We ran HSE06, with r2SCAN's spin-orbit correction on TaOI2Cl (space group C2/m) (light: lamp, lifetime: 1, gap: HSE06, bands: semilocal) and found that its computed absorber band gap in the cell is 2.11 eV.

When orthorhombic BeCd₃Te₄ (space group Pmn2₁, orthorhombic) is calculated with HSE06, with r2SCAN's spin-orbit correction, the computed absorber band gap in the cell is 1.77 eV.

When tetragonal AgInSe₄Zn₂ (space group I4̄2m, tetragonal) (light: sun, lifetime: 1, gap: HSE06, bands: hse06) is calculated with HSE06, with r2SCAN's spin-orbit correction, the computed absorber band gap in the cell is 1.44 eV.

We ran G0W0 from r2SCAN, with r2SCAN's spin-orbit correction on rhombohedral In₁₂P₁₀S₃ (space group R3, rhombohedral) (light: lamp, lifetime: 1, gap: G0W0, bands: semilocal) and found that its computed absorber band gap in the cell is 1.60 eV.